- CrCoPt$_6$ (space group P4mm, No. 99): DFT-PBEsol energy of formation -0.13 eV per atom
- LiNiGa$_6$ (space group P4/mmm, No. 123): MACE-MPA-0 (machine-learned potential) elastic constant C44 16.89 GPa, Poisson's ratio (Hill average) 0.348, longitudinal speed of sound in a polycrystal 3.805 km/s, transverse speed of sound in a polycrystal 1.836 km/s, elastic Debye temperature 234.2 K
- ordered Mg$_{0.25}$Hg$_{0.25}$Zn$_{0.5}$Te$_{0.25}$Se$_{0.75}$ (space group Cm, No. 8), +1.5% isotropic strain within the (001) plane: DFT-HSE06 longest distance from Mg to its first shell of neighbours 2.770 Å, strain normal to the (001) plane -1.850 %
- cesium zinc iodide (CsZn2I5) (space group C2): AM05 mean electron mass 0.40 electron masses
- cubic CsPbCl$_3$: DFT-r2SCAN lattice constant a 5.674 Å, density 4.059 g/cm³, mean distance to the nearest neighbour 3.072 Å, shortest distance from Cl to its first shell of neighbours 2.837 Å, longest distance from Cl to its first shell of neighbours 2.837 Å [measured: a = 5.61 Å (cubic perovskite), density 4.168 g/cm³ (cubic perovskite, 323 K, X-ray)]
- GeH$_3$Cl (space group Cmc2$_1$, No. 36), P = 1 GPa: HLE17 (remark: doubtful) hole mass (harmonic mean over directions) 1.696 m_e
- AgIn$_3$As$_2$Te$_2$ (space group P$\bar{4}$m2, No. 115), under +0.75% shear between [001] and [100]: OFR2 energy relative to the unstrained cell 0.124 meV/atom, shear stress 0.175 GPa
- Ba$_2$Sr$_4$N$_3$H$_3$ (space group C2/m, No. 12), +0.5% isotropic strain within the (010) plane: DFT-HSE06 longest distance from N to its first shell of neighbours 2.696 Å, strain normal to the (010) plane -0.228 %
- MnFeGe (space group Pmmn, No. 59), P = 8 GPa: DFT-r2SCAN net moment 1.78 μB per atom
- Hf$_5$TaVC$_3$ (space group P3m1, No. 156), P = 1.5 GPa: PET-OMat-S (machine-learned potential) volume 16.0 Å³ per atom
- CClN (space group I4mm, No. 107): DFT (LDA) energy of formation 0.31 eV per atom
- Zr3Pt3Ge2Si (space group P-62m): MACE-MPA-0 (machine-learned potential) energy of formation -0.96 eV per atom
- monoclinic BaBiO3 (space group C2/m): DFT-HSE06 shortest distance from Bi to its first shell of neighbours 2.108 Å, longest distance from Bi to its first shell of neighbours 2.312 Å
- CaZnGe (space group P6$_3$/mmc, No. 194): DFT-r2SCAN density of states within about 0.2 eV of the Fermi level 0.189 states/eV per atom, shear modulus (Hill average) 45.55 GPa, Young's modulus (Hill average) 107.7 GPa, elastic constant C11 157.6 GPa, elastic constant C12 31.45 GPa, elastic constant C13 25.98 GPa
- Ti$_2$Pd$_3$NiGe$_3$ (space group Amm2, No. 38): optB88-vdW (remark: doubtful: it includes the strain energy of another functional's geometry) energy of formation -0.41 eV per atom
- MgGaSbS (space group R3m): DFT-r2SCAN mean electron mass 0.29 electron masses